Within RPBE//r²SCAN+rVV10, a neutral Si atom on Ga's site in hydrogen-covered GaN(000-1) (θ_H = 0.75 ML, cell area 1.05 nm²) (remark: r2SCAN+rVV10 missed its lab check; the polar slab has an unscreened field) is found to have an E_seg(6→4), negative = favourable of -0.02 eV.
Cu in Fm-3m (biaxial tension, εxx = εyy, σzz = 0, z ⊥ (110)) was studied in r2SCAN (remark: not checked against measurements; in r2SCAN an instability sets in before the peak), where its ideal biaxial tensile strength σid (first peak in true stress) equals 24.8 GPa, its nominal equibiaxial strain at the stress maximum equals 22 % and its ideal biaxial strength normalised to the biaxial modulus (σ_max/M) equals 0.088.
Within unimolecular rate theory on r²SCAN-D4//PBE0-D3(BJ), gaseous [CH3][N]1[SiH]2[N]([CH3])[C]12[CH3] (10 Pa partial pressure, N2 buffer gas at 100 Pa) (remark: the same calculation in ωB97M-V missed its lab check on main-group rates; faster routes may be missing) is found to have an upper bound on the total one-step unimolecular decomposition rate constant, as log10(k/s⁻¹), at 100 °C of -16.1, an upper bound on the total one-step unimolecular decomposition rate constant, as log10(k/s⁻¹), at 200 °C of -8.7, an upper bound on the total one-step unimolecular decomposition rate constant, as log10(k/s⁻¹), at 300 °C of -4.0, an upper bound on the total one-step unimolecular decomposition rate constant, as log10(k/s⁻¹), at 400 °C of -0.6 and a temperature at which the upper bound on the total single-step unimolecular decomposition rate constant reaches 0.01 s⁻¹ of 355 °C.
The reaction EtOH → OEt* + H* (by O-H scission; EtOH = ethanol) on bare Pt(111) (1.07 nm² cell) was studied in r²SCAN+rVV10 (remark: this method missed its lab check on barriers; its electronic state is in doubt), where its barrier height measured from the adsorbed state equals 0.84 eV and its apparent activation energy relative to the separated reactants equals 0.01 eV.